First-principles data

[ωB97M-V/SMD//B3LYP-D4] Si–Si bond rupture in aqueous medium with OH⁻ as the etching species (silicon represented by the cluster Si(OH)3–SiH3), no further explicit waters, etchant at 1 mol/L, associative path (remark: this method missed its lab check; with so few waters the separated reactants lie too high, so the etchant seems too reactive): G(reactant complex) − G(separated reactants) at 25 °C = -55.7 kJ mol⁻¹, activation free energy from the separated reactants to the first transition state (Si–O bond formation) at 25 °C = -2.9 kJ mol⁻¹, ΔG(INT1, adduct) at 25 °C relative to separated reactants = -39.4 kJ mol⁻¹, G_rel of intermediate 2 after bond scission and attachment of a new group to the center (25 °C, reference: separated reactants) = -79.2 kJ mol⁻¹, Gibbs free energy change at 25 °C from the isolated reactants to the third transition state (transfer of hydrogen) = -70.2 kJ mol⁻¹, Gibbs free energy of the product complex relative to the separated reactants at 25 °C = -150.6 kJ mol⁻¹